Computed values

Crystal & Symmetry & Functional & Remark & Mean electron mass [m_e] \\
\hline
SrTiIrAl & F-43m & mBJ+SOC & doubtful & 0.40 \\